DFT results

NH$_4$Tl$_3$Ge$_4$Cl$_{12}$ (P1) by r2SCAN+rVV10 -> shear modulus 4 GPa, Young's modulus 10 GPa
LaW$_2$O$_7$ (I4/mmm) by r²SCAN -> shear modulus 66 GPa, Young's modulus 150 GPa
NiCu$_4$Zn (C2) by r²SCAN -> shear modulus 60 GPa, Young's modulus 160 GPa
TaReO6 (P21) by r²SCAN -> shear modulus 52 GPa, Young's modulus 111 GPa
SnGe2As3 (C2/m) by r2SCAN+rVV10 -> shear modulus 22 GPa, Young's modulus 53 GPa
SrV2O4 (Pmmn) by r²SCAN -> shear modulus 51 GPa, Young's modulus 135 GPa
SrCa$_8$Cu$_7$F$_{32}$ (Pmmm) by r2SCAN+U -> shear modulus 36 GPa, Young's modulus 95 GPa
KIrO$_2$ (P6$_3$/mmc) by r²SCAN -> shear modulus 78 GPa, Young's modulus 196 GPa